Computed values

MgRh2 (space group P63/mmc), (10-10) surface, 4.4 Å film | rev-vdW-DF2 (remark: doubtful: it includes the strain energy of another functional's geometry) | surface energy: 1.84 J m-2
rhombohedral RuFrF6 (space group R-3m), (11-20) face, film thickness 4.1 Å | r2SCAN+SOC | conduction band minimum below the vacuum level: 5.76 eV
hexagonal Al3Rh (space group P6_3/mmc), Si_Al (3-fold site), sublattice concentration 1/24 | DFT-PBEsol | mean density of states in a window of roughly ±0.4 eV centred on EF: 0.261 states/eV per atom
monoclinic SnAuAs (space group C2) | DFT-PBEsol | bulk modulus: 53 GPa
tetragonal In2Cu2Pd2TiZr (space group P-4m2), Nb_Zr, sublattice concentration 1/4 | MACE-MPA-0 (machine-learned potential) | energy of substitution: 1.32 eV
orthorhombic TiSi (space group Cmmm), (010) face, film thickness 6.2 Å | DFT (LDA) | mean density of states in a window of roughly ±0.2 eV centred on EF: 0.819 states/eV per atom
rhombohedral AlV3Nb2 (space group R-3m) | vdW-DF2 | mean density of states in a window of roughly ±0.4 eV centred on EF: 1.196 states/eV per atom
trigonal AgCo2 (space group P-3m1), (10-10) face, film thickness 4.5 Å | hybrid DFT (HSE06) | calculated band gap Eg: 0.00 eV